Relaxed structures from a DFT study of interstitial H in amorphous Sn-Zn oxide (Sn:Zn = 1:1)

They can include metastable forms and reference structures, such as a clean host or a free molecule. Learned potentials proposed many of the starting structures, and made any amorphous part.

A periodic cell (HO93Sn31Zn31, charge -1), relaxed in r2SCAN:
156
Lattice="12.4206 0 0 0 12.4206 0 0 0 12.4206" pbc="T T T"
O 3.318 2.075 0.022
Zn 6.514 11.121 0.121
Sn 2.771 5.598 0.303
Zn 11.459 6.859 0.256
O 8.487 10.668 0.347
O 11.137 11.521 0.334
O 1.24 4.158 0.371
O 4.774 6.362 0.379
Zn 8.607 8.568 0.354
Zn 12.332 9.984 0.381
O 3.024 9.139 0.622
Zn 2.868 11.192 0.62
O 11.186 2.298 1.077
Sn 12.254 0.542 1.262
Sn 5.58 4.725 1.34
O 11.361 5.217 1.308
O 8.211 5.242 1.396
O 8.433 1.083 1.558
O 9.879 7.543 1.624
O 6.947 8.251 1.633
Zn 9.329 2.729 1.675
O 1.856 6.709 1.727
O 1.159 11.432 1.677
Zn 6.538 1.218 1.83
O 3.521 4.47 1.818
O 3.819 0.044 1.917
Sn 0.059 3.662 1.92
Sn 3.377 2.109 2.047
O 6.507 11.464 2.038
O 1.128 1.914 2.112
O 5.511 2.806 2.054
O 11.855 9.349 2.168
Zn 8.7 11.666 2.193
Sn 2.783 8.371 2.433
Sn 9.85 5.632 2.519
Zn 7.096 6.757 2.916
Zn 6.982 9.47 3.14
O 11.424 12.331 3.065
O 9.914 3.708 3.222
O 5.885 5.314 3.181
O 8.99 9.839 3.332
Zn 2.578 5.49 3.444
Sn 10.531 8.46 3.356
O 3.861 9.945 3.36
Sn 0.258 10.749 3.369
Sn 4.96 11.665 3.351
O 0.705 4.454 3.587
O 3.687 7.129 3.667
O 11.289 6.651 3.766
O 1.51 9.12 3.858
H 2.619 2.499 4
O 5.551 1.066 4.069
Zn 5.636 3.584 4.089
O 8.577 5.979 4.066
O 8.73 12.296 4.311
O 6.32 10.723 4.495
Zn 10.452 0.658 4.637
O 7.379 2.942 4.559
O 6.767 7.944 4.556
O 11.305 9.852 4.689
O 1.358 11.612 4.829
O 2.491 2.175 4.929
Sn 8.859 4.157 5.018
Zn 4.896 7.587 5.001
Zn 7.336 1.049 5.055
Sn 12.359 5.55 5.221
Sn 2.804 10.12 5.193
O 11.679 1.859 5.342
Sn 9.219 10.481 5.304
Zn 0.932 0.959 5.381
O 2.009 5.506 5.394
Zn 4.292 1.333 5.51
O 4.051 11.73 5.48
O 4.357 4.023 5.585
O 9.467 8.286 5.569
O 10.68 4.596 5.703
Sn 7.733 7.308 6.208
O 4.423 9.197 6.154
Zn 12.323 9.151 6.165
Sn 2.262 3.696 6.342
O 10.375 11.771 6.317
Sn 5.783 10.812 6.441
O 12.187 7.167 6.473
O 7.723 10.109 6.547
O 9.127 2.761 6.61
O 8.165 5.359 6.643
O 5.693 6.776 6.686
O 1.707 9.412 6.676
O 6.55 0.308 6.782
O 0.356 4.132 6.842
Sn 11.181 2.858 7.009
O 1.456 1.836 7.131
Sn 5.005 4.968 7.278
Zn 10.387 7.762 7.346
O 4.185 1.579 7.403
O 6.36 3.533 7.572
O 11.22 9.557 7.771
O 3.022 6.96 7.939
Zn 1.113 7.325 7.88
O 3.219 4.191 8.003
Zn 4.43 8.256 7.982
O 8.321 7.929 8.097
Sn 11.215 11.542 8.134
Sn 2.569 0.67 8.237
Sn 8.324 3.906 8.167
O 10.955 1.179 8.294
Sn 6.003 1.575 8.333
O 5.87 9.841 8.331
O 3.5 11.333 8.419
Zn 7.958 9.85 8.478
Zn 1.954 10.11 8.47
O 0.876 11.861 8.475
O 10.368 4.016 8.575
Zn 9.197 0.837 9.105
O 7.844 2.095 9.051
O 10.721 6.999 9.104
O 4.964 5.684 9.225
O 0.868 5.754 9.175
O 9.025 11.275 9.196
O 0.97 8.7 9.371
Sn 2.892 5.641 9.455
O 5.689 0.039 9.65
O 7.846 4.962 9.785
Sn 11.488 5.199 9.764
O 3.593 9.058 9.842
O 5.229 2.59 9.949
Zn 8.898 7.403 9.958
Zn 11.506 8.788 9.95
Sn 4.846 10.611 9.969
O 2.618 1.396 10.073
O 11.47 11.053 10.092
Zn 5.847 4.389 10.291
O 12.243 3.415 10.517
Zn 0.682 12.044 10.556
O 2.995 4.307 10.971
O 9.773 9.048 10.993
O 9.61 0.753 11.061
O 2.557 6.811 11.141
Sn 4.615 1.143 11.17
Sn 2.016 8.719 11.161
Sn 9.78 11.116 11.245
Sn 1.651 2.768 11.31
O 10.335 5.753 11.345
Zn 10.861 2.328 11.426
O 6.032 9.672 11.364
O 4.045 11.674 11.535
O 7.795 7.083 11.563
O 1.473 10.612 11.554
O 0.476 1.128 11.771
Sn 8.392 5.084 11.796
Zn 8.029 1.57 11.894
O 0.074 8.234 11.888
O 9.114 3.199 12.033
O 6.497 4.226 12.07
O 6.31 0.795 12.246
Zn 5.96 7.882 12.275

A periodic cell (HO93Sn31Zn31, charge -1), relaxed in HSE06:
156
Lattice="12.4206 0 0 0 12.4206 0 0 0 12.4206" pbc="T T T"
O 3.32 2.073 0.031
Zn 6.528 11.125 0.118
Zn 11.462 6.85 0.242
Sn 2.754 5.612 0.297
O 8.503 10.687 0.342
O 11.159 11.531 0.309
O 1.244 4.151 0.383
O 4.752 6.375 0.36
Zn 8.62 8.568 0.353
Zn 12.356 9.992 0.369
O 3.002 9.136 0.629
Zn 2.873 11.19 0.619
O 11.172 2.299 1.078
Sn 12.243 0.546 1.264
Sn 5.535 4.74 1.323
O 11.385 5.218 1.321
O 8.284 5.236 1.387
O 8.406 1.115 1.576
O 9.908 7.543 1.62
O 6.967 8.241 1.627
Zn 9.313 2.764 1.668
O 1.861 6.724 1.722
O 1.157 11.45 1.674
Zn 6.505 1.232 1.829
O 3.514 4.507 1.799
O 3.857 0.025 1.904
Sn 0.058 3.649 1.917
O 5.515 2.841 2.048
O 6.521 11.438 2.045
O 1.083 1.905 2.124
Sn 3.38 2.089 2.066
O 11.881 9.362 2.155
Zn 8.657 11.689 2.212
Sn 2.783 8.374 2.434
Sn 9.886 5.633 2.528
Zn 7.136 6.746 2.914
O 5.894 5.333 3.14
O 11.421 12.308 3.054
O 9.918 3.715 3.231
Zn 6.996 9.444 3.15
Sn 10.566 8.47 3.319
Sn 4.973 11.649 3.343
Zn 2.563 5.5 3.429
O 9.001 9.794 3.359
O 3.857 9.95 3.359
Sn 0.271 10.756 3.359
O 0.675 4.469 3.574
O 3.673 7.145 3.674
O 11.286 6.671 3.782
O 1.522 9.137 3.843
H 2.644 2.489 4.016
O 5.563 1.041 4.054
Zn 5.649 3.618 4.074
O 8.603 5.971 4.054
O 8.73 12.258 4.321
O 6.301 10.693 4.492
Zn 10.467 0.605 4.645
O 7.38 2.959 4.581
O 6.782 7.916 4.581
O 11.316 9.827 4.669
O 1.364 11.614 4.811
O 2.505 2.186 4.945
Zn 7.342 1.048 5.048
Sn 8.866 4.168 5.012
Zn 4.903 7.588 5.005
Sn 12.359 5.537 5.221
Sn 2.809 10.129 5.18
Sn 9.22 10.439 5.313
Zn 0.948 0.967 5.382
O 11.671 1.827 5.361
O 1.996 5.477 5.383
Zn 4.305 1.318 5.515
O 4.057 11.721 5.479
O 4.367 4.032 5.597
O 9.448 8.286 5.635
O 10.685 4.591 5.694
Sn 7.722 7.305 6.246
Zn 12.333 9.132 6.151
O 4.418 9.204 6.15
Sn 2.263 3.69 6.343
O 10.385 11.715 6.312
Sn 5.778 10.817 6.429
O 12.201 7.15 6.468
O 7.712 10.142 6.546
O 9.131 2.782 6.6
O 8.178 5.364 6.642
O 5.691 6.758 6.696
O 1.713 9.439 6.657
O 6.514 0.318 6.772
O 0.352 4.102 6.82
Sn 11.171 2.852 6.995
O 1.479 1.833 7.133
Sn 4.996 4.965 7.288
O 4.183 1.573 7.417
Zn 10.399 7.766 7.355
O 6.353 3.548 7.598
O 11.254 9.557 7.776
Zn 1.102 7.308 7.899
O 3.207 4.202 7.991
O 3.012 6.953 7.958
Zn 4.39 8.281 7.985
O 8.276 7.941 8.121
Sn 11.209 11.535 8.135
Sn 8.324 3.901 8.156
Sn 2.565 0.687 8.262
O 10.934 1.164 8.259
Sn 5.992 1.577 8.337
O 5.843 9.885 8.319
Zn 7.927 9.87 8.475
Zn 1.908 10.137 8.456
O 3.462 11.349 8.453
O 0.856 11.889 8.482
O 10.373 4.007 8.561
O 7.841 2.083 9.002
Zn 9.193 0.83 9.111
O 10.718 6.986 9.105
O 0.859 5.733 9.181
O 4.945 5.66 9.228
O 9.037 11.266 9.198
O 0.981 8.701 9.37
Sn 2.884 5.631 9.458
O 5.671 0.049 9.65
O 7.866 4.935 9.787
Sn 11.483 5.18 9.754
O 3.603 9.061 9.853
O 5.246 2.581 9.967
Zn 8.899 7.408 9.954
Zn 11.513 8.784 9.956
Sn 4.828 10.628 9.967
O 2.617 1.431 10.078
O 11.463 11.054 10.085
Zn 5.874 4.383 10.285
O 12.245 3.417 10.531
Zn 0.664 12.045 10.57
O 2.967 4.316 10.978
O 9.776 9.057 11
O 9.604 0.742 11.061
O 2.539 6.81 11.134
Sn 4.609 1.148 11.178
Sn 2.02 8.719 11.15
Sn 9.789 11.116 11.244
Sn 1.65 2.769 11.33
O 10.353 5.726 11.337
Zn 10.853 2.339 11.44
O 6.018 9.69 11.355
O 1.48 10.603 11.539
O 4.026 11.691 11.515
O 7.811 7.075 11.561
O 0.484 1.136 11.785
Sn 8.405 5.086 11.8
Zn 8.038 1.547 11.927
O 0.083 8.233 11.875
O 9.099 3.198 12.022
O 6.502 4.285 12.084
O 6.297 0.791 12.249
Zn 5.97 7.882 12.267

A periodic cell (HO93Sn31Zn31, charge -1), relaxed in r2SCAN:
156
Lattice="12.4206 0 0 0 12.4206 0 0 0 12.4206" pbc="T T T"
O 3.275 2.102 0.129
Zn 6.523 11.192 0.12
O 11.224 11.44 0.236
Sn 2.529 5.607 0.327
Zn 5.207 8.291 0.303
O 1.041 4.18 0.395
O 8.471 10.528 0.402
O 4.482 6.324 0.492
Zn 8.267 8.493 0.539
Zn 12.323 9.895 0.527
O 3.289 9.088 0.642
Zn 2.842 11.283 0.626
O 11.155 2.213 0.946
O 11.557 6.572 1.119
Sn 12.249 0.509 1.187
Sn 5.344 4.704 1.322
O 8.896 4.671 1.348
O 8.371 1.084 1.541
H 12.389 6.91 1.5
Zn 9.327 2.732 1.704
O 6.619 8.262 1.687
O 1.1 11.302 1.66
O 1.787 6.759 1.818
Zn 6.482 1.303 1.886
O 3.295 4.367 1.93
Sn 12.303 3.684 2.031
O 6.43 11.528 2.028
O 3.639 0.195 2.141
O 1.11 1.954 2.142
Sn 3.182 2.189 2.218
O 5.246 2.792 2.164
O 9.234 7.486 2.175
O 11.564 9.364 2.32
Zn 8.547 11.663 2.277
Sn 10.309 5.634 2.439
Sn 2.788 8.399 2.469
Zn 7.425 6.665 2.908
O 6.077 5.295 3.009
O 11.43 12.39 2.976
Zn 6.919 9.339 3.275
O 3.83 9.994 3.343
Sn 0.132 10.743 3.405
Sn 4.956 11.704 3.386
Zn 2.535 5.549 3.496
O 8.852 9.918 3.514
O 9.872 2.859 3.569
O 3.745 7.131 3.642
Sn 10.319 8.435 3.618
O 0.844 4.416 3.677
O 8.855 5.634 3.895
O 11.47 6.743 3.858
O 1.461 9.119 3.851
O 5.648 1.044 4.074
Zn 5.689 3.717 4.108
Zn 10.41 1.132 4.205
O 8.774 0.009 4.349
O 2.851 2.246 4.311
O 6.853 7.729 4.548
O 6.293 10.692 4.509
O 1.375 11.637 4.716
O 7.259 2.998 4.811
Zn 1.197 1.143 4.915
O 11.182 10.023 4.855
Sn 8.956 3.999 4.997
Zn 4.945 7.552 5.017
Zn 7.354 1.102 5.158
Sn 2.795 10.175 5.158
Sn 0.025 5.524 5.272
Sn 9.144 10.726 5.396
Zn 4.29 1.386 5.45
O 11.807 1.454 5.505
O 2.089 5.615 5.471
O 4.061 11.759 5.496
O 4.443 4.122 5.596
O 10.822 4.452 5.643
O 9.53 8.088 5.598
Zn 12.365 9.098 6.109
O 4.424 9.186 6.113
Sn 2.436 3.721 6.17
Sn 7.763 7.274 6.287
O 12.272 7.147 6.521
O 7.68 9.889 6.507
Sn 5.776 10.785 6.467
O 9.215 2.686 6.606
O 8.281 5.329 6.628
O 1.92 1.766 6.697
O 1.727 9.47 6.652
O 0.516 3.98 6.785
O 5.734 6.777 6.756
O 6.659 0.196 6.851
Sn 11.278 2.757 6.942
O 9.827 11.838 6.871
Zn 10.467 7.677 7.328
O 4.393 1.606 7.379
Sn 5.082 4.958 7.368
O 6.45 3.553 7.673
O 11.298 9.625 7.689
Zn 1.234 7.33 7.873
O 3.269 4.191 7.966
O 3.121 6.967 8.003
Zn 4.503 8.27 7.996
Sn 11.466 11.675 7.96
O 8.341 7.885 8.147
Sn 2.733 0.758 8.188
Sn 8.442 3.858 8.155
O 11.085 1.224 8.367
Sn 6.13 1.557 8.382
O 5.841 9.821 8.357
Zn 2.073 10.151 8.436
O 3.596 11.389 8.41
O 1.029 11.963 8.428
O 10.478 4 8.473
Zn 7.933 9.782 8.491
O 7.998 1.996 8.974
Zn 9.209 0.547 9.051
O 0.953 5.728 9.118
O 10.758 6.935 9.095
O 5.015 5.645 9.316
O 1.012 8.752 9.307
Sn 2.952 5.6 9.484
Zn 11.527 8.988 9.623
O 8.617 11.114 9.587
O 5.689 0.083 9.718
Sn 11.61 5.099 9.689
O 7.965 5.027 9.754
Zn 8.85 7.093 9.844
O 3.619 9.111 9.83
O 11.406 11.137 9.911
O 2.732 1.508 10.03
O 5.378 2.629 10.026
Sn 4.869 10.663 10.015
O 12.336 3.279 10.405
Zn 6.012 4.415 10.364
Zn 0.634 11.961 10.553
O 9.653 0.613 11.043
O 10.147 8.959 11.045
O 2.939 4.313 11.059
O 2.541 6.822 11.125
Sn 2.048 8.76 11.101
Sn 4.619 1.225 11.221
Zn 10.856 2.238 11.263
O 10.565 5.512 11.324
Sn 9.779 10.994 11.281
Sn 1.646 2.742 11.355
O 5.933 9.689 11.473
O 1.649 10.674 11.499
O 9.095 3.057 11.577
O 4.109 11.749 11.635
O 8.264 6.971 11.697
O 0.603 1.04 11.782
Sn 8.595 4.954 11.803
Zn 8.087 1.449 11.876
Zn 11.007 7.4 11.907
O 0.34 8.322 12.022
O 6.571 4.39 12.213
O 6.299 0.874 12.306

A periodic cell (HO93Sn31Zn31, charge -1), relaxed in HSE06:
156
Lattice="12.4206 0 0 0 12.4206 0 0 0 12.4206" pbc="T T T"
O 3.28 2.113 0.125
Zn 6.533 11.2 0.111
O 11.243 11.453 0.229
Sn 2.533 5.613 0.325
Zn 5.205 8.307 0.307
O 1.048 4.189 0.403
O 8.474 10.542 0.39
O 4.478 6.307 0.492
Zn 8.277 8.488 0.538
Zn 12.318 9.886 0.524
Zn 2.839 11.271 0.62
O 3.293 9.084 0.662
O 11.163 2.204 0.962
O 11.542 6.588 1.132
Sn 12.261 0.508 1.196
Sn 5.334 4.699 1.321
O 8.923 4.675 1.34
O 8.347 1.115 1.541
H 12.389 6.901 1.491
Zn 9.339 2.737 1.735
O 6.63 8.266 1.68
O 1.1 11.307 1.663
O 1.802 6.763 1.81
Zn 6.448 1.297 1.865
O 3.295 4.364 1.92
Sn 12.309 3.692 2.026
O 6.417 11.548 2.024
O 3.649 0.207 2.143
O 1.114 1.969 2.129
Sn 3.18 2.192 2.216
O 5.232 2.798 2.156
O 9.238 7.477 2.198
O 11.564 9.363 2.325
Zn 8.516 11.688 2.282
Sn 10.322 5.628 2.446
Sn 2.792 8.398 2.475
Zn 7.437 6.647 2.918
O 6.077 5.285 2.995
O 11.456 12.386 2.981
Zn 6.935 9.318 3.289
O 3.824 10.008 3.344
Sn 0.138 10.733 3.398
Sn 4.954 11.707 3.386
Zn 2.527 5.551 3.486
O 8.863 9.901 3.526
O 9.878 2.841 3.593
Sn 10.328 8.426 3.621
O 0.83 4.429 3.669
O 3.737 7.141 3.65
O 1.475 9.126 3.838
O 8.868 5.602 3.89
O 11.461 6.736 3.869
O 5.634 1.039 4.08
Zn 5.698 3.721 4.115
Zn 10.422 1.113 4.224
O 2.849 2.252 4.297
O 8.769 12.416 4.333
O 6.277 10.681 4.495
O 6.858 7.711 4.566
O 1.377 11.626 4.702
O 7.268 3.002 4.819
O 11.192 9.99 4.84
Zn 1.202 1.134 4.918
Sn 8.969 3.984 4.999
Zn 4.943 7.546 5.031
Zn 7.346 1.098 5.147
Sn 2.801 10.181 5.148
Sn 0.024 5.511 5.27
Sn 9.16 10.723 5.377
Zn 4.271 1.377 5.461
O 11.821 1.478 5.509
O 2.08 5.589 5.466
O 4.066 11.748 5.5
O 4.439 4.101 5.617
O 9.518 8.065 5.599
O 10.827 4.452 5.653
Zn 12.377 9.094 6.113
O 4.429 9.192 6.11
Sn 2.436 3.72 6.178
Sn 7.766 7.234 6.287
Sn 5.786 10.79 6.449
O 12.283 7.136 6.513
O 7.697 9.948 6.501
O 9.225 2.692 6.609
O 8.294 5.311 6.63
O 1.739 9.49 6.639
O 1.957 1.765 6.686
O 5.739 6.736 6.749
O 6.633 0.205 6.843
O 0.517 3.962 6.779
O 9.913 11.841 6.786
Sn 11.277 2.757 6.941
Zn 10.475 7.674 7.316
O 4.389 1.601 7.401
Sn 5.076 4.941 7.379
O 6.447 3.554 7.689
O 11.308 9.631 7.692
Zn 1.22 7.312 7.893
O 3.257 4.206 7.963
O 3.113 6.968 8.025
Zn 4.477 8.293 7.995
Sn 11.462 11.678 7.969
Sn 8.441 3.844 8.149
O 8.3 7.886 8.129
Sn 2.725 0.774 8.203
O 5.824 9.857 8.342
O 11.07 1.221 8.354
Sn 6.122 1.551 8.386
Zn 2.041 10.172 8.429
O 3.56 11.41 8.444
O 1.013 11.989 8.417
O 10.478 3.992 8.472
Zn 7.916 9.797 8.482
O 7.987 1.994 8.952
Zn 9.224 0.575 9.095
O 0.947 5.718 9.141
O 10.744 6.918 9.082
O 5.002 5.621 9.317
O 1.004 8.755 9.305
Sn 2.949 5.599 9.489
Zn 11.514 9.003 9.621
O 8.666 11.113 9.571
O 5.68 0.085 9.715
O 7.978 5.016 9.746
Sn 11.604 5.086 9.684
Zn 8.82 7.023 9.791
O 3.611 9.124 9.829
O 11.408 11.158 9.91
O 2.721 1.537 10.028
O 5.381 2.618 10.032
Sn 4.844 10.681 10.008
O 12.335 3.284 10.427
Zn 6.02 4.406 10.37
Zn 0.632 11.964 10.574
O 9.649 0.614 11.07
O 2.917 4.324 11.062
O 2.554 6.825 11.126
Sn 2.039 8.751 11.083
O 10.184 8.989 11.08
Sn 4.608 1.229 11.217
Zn 10.851 2.254 11.301
O 10.572 5.504 11.31
Sn 9.791 11.002 11.287
Sn 1.643 2.751 11.369
O 5.906 9.717 11.461
O 1.644 10.652 11.496
O 9.083 3.07 11.563
O 4.074 11.77 11.607
O 8.294 6.965 11.678
O 0.624 1.046 11.803
Sn 8.604 4.958 11.811
Zn 8.086 1.461 11.902
Zn 11.02 7.386 11.893
O 0.356 8.31 12.023
O 6.576 4.418 12.224
O 6.284 0.872 12.29

A periodic cell (O93Sn31Zn31), relaxed in r2SCAN:
155
Lattice="12.4206 0 0 0 12.4206 0 0 0 12.4206" pbc="T T T"
O 3.316 2.117 0.117
Zn 11.76 6.512 0.069
Zn 6.573 11.168 0.156
O 11.216 11.515 0.248
O 1.159 4.186 0.324
Sn 2.699 5.562 0.301
Zn 5.269 8.275 0.322
Zn 8.517 8.482 0.402
Zn 11.851 9.64 0.373
O 4.628 6.264 0.485
O 8.486 10.615 0.458
O 3.302 9.035 0.648
Zn 2.784 11.207 0.656
O 11.244 2.292 1.017
Sn 12.312 0.504 1.191
Sn 5.473 4.628 1.335
O 8.553 4.826 1.44
O 11.397 5.283 1.45
Zn 9.303 2.811 1.498
O 6.735 8.319 1.651
Zn 6.702 1.27 1.821
O 1.904 6.669 1.799
O 1.186 11.447 1.782
Sn 0.027 3.652 1.94
O 3.387 4.308 1.938
O 3.704 0.22 2.147
O 8.603 1.141 2.099
O 1.201 1.949 2.111
O 5.368 2.705 2.105
O 9.347 7.516 2.127
O 6.461 11.591 2.062
Sn 3.261 2.177 2.21
Zn 8.729 11.625 2.233
O 11.563 9.379 2.316
Sn 2.768 8.397 2.482
Sn 9.917 5.614 2.705
Zn 7.139 6.788 2.876
O 11.376 12.389 2.925
O 6.025 5.241 3.081
Zn 6.967 9.491 3.232
O 10.064 3.585 3.322
Zn 2.583 5.539 3.421
O 3.807 10.041 3.351
Sn 0.139 10.773 3.381
Sn 4.974 11.765 3.428
O 8.893 10.014 3.538
O 0.702 4.426 3.602
O 3.78 7.158 3.622
Sn 10.323 8.495 3.629
O 11.297 6.69 3.885
O 1.438 9.122 3.864
Zn 10.271 1.216 3.961
Zn 5.753 3.525 4.077
O 5.597 1.123 4.207
O 8.534 5.848 4.214
O 2.801 2.279 4.317
O 6.811 7.899 4.523
O 8.856 0.058 4.611
O 7.444 2.913 4.633
O 6.306 10.775 4.556
Zn 1.109 1.162 4.849
O 1.312 11.649 4.772
O 11.196 10.074 4.886
Zn 4.931 7.604 5.011
O 11.711 1.742 5.142
Sn 8.952 4.05 5.104
Zn 7.329 1.06 5.22
Sn 0.016 5.527 5.242
Sn 2.773 10.2 5.17
O 2.109 5.537 5.33
Zn 4.193 1.373 5.515
Sn 9.17 10.729 5.515
O 4.041 11.767 5.516
O 4.513 3.975 5.562
O 9.51 8.2 5.587
O 10.766 4.568 5.783
Sn 2.458 3.66 6.089
Sn 7.809 7.117 6.098
Zn 12.385 9.116 6.126
O 4.412 9.195 6.119
O 12.277 7.15 6.502
Sn 5.742 10.783 6.516
O 9.241 2.613 6.621
O 5.759 6.674 6.623
O 7.661 9.98 6.59
O 1.868 1.692 6.674
O 0.546 3.982 6.687
O 8.225 5.21 6.733
O 1.731 9.504 6.697
Sn 11.341 2.736 6.857
O 6.656 0.189 6.962
O 9.764 11.787 7.155
Sn 5.15 4.868 7.284
Zn 10.45 7.734 7.333
O 4.316 1.619 7.435
O 6.486 3.429 7.669
O 11.323 9.594 7.734
O 3.281 4.234 7.865
Zn 4.509 8.226 7.944
O 3.055 7.045 8.035
Zn 1.135 7.355 7.965
O 8.334 7.753 8.015
Sn 11.555 11.636 8.036
O 11.518 1.218 8.149
Sn 2.677 0.686 8.195
Sn 8.477 3.721 8.2
O 3.69 11.371 8.336
Sn 6.038 1.524 8.42
O 5.792 9.709 8.403
O 10.496 3.888 8.507
Zn 7.846 9.581 8.529
Zn 2.133 10.031 8.524
O 1.111 11.808 8.618
Zn 8.87 0.156 8.762
O 7.98 1.854 9.082
O 0.948 5.692 9.121
O 10.721 6.919 9.1
O 5.051 5.629 9.208
Sn 2.971 5.592 9.418
O 0.897 8.688 9.454
Sn 11.595 5.071 9.659
Zn 8.777 6.903 9.71
O 8.443 10.912 9.71
O 5.703 0.044 9.786
O 8.016 4.894 9.787
Zn 11.405 8.865 9.817
O 3.464 9.197 9.896
O 11.344 11.12 9.944
O 2.781 1.504 10.011
Sn 4.838 10.638 10.038
O 5.454 2.587 10.102
O 12.338 3.275 10.429
Zn 5.952 4.442 10.356
Zn 0.597 11.851 10.67
O 9.621 0.661 10.842
O 3.024 4.285 10.978
O 2.633 6.785 11.113
Zn 7.928 1.622 11.218
Zn 10.873 2.181 11.223
Sn 1.98 8.668 11.217
Sn 4.643 1.183 11.286
Sn 1.696 2.724 11.291
O 10.598 5.451 11.343
Sn 9.739 11.096 11.299
O 10.285 9.117 11.448
O 5.899 9.706 11.505
O 8.201 6.97 11.565
O 3.993 11.74 11.637
O 1.403 10.494 11.717
O 0.607 1.042 11.763
O 9.119 3.05 11.841
Sn 8.584 4.999 11.857
O 6.582 4.321 12.147
O 0.349 8.013 12.24
O 6.453 0.876 12.263
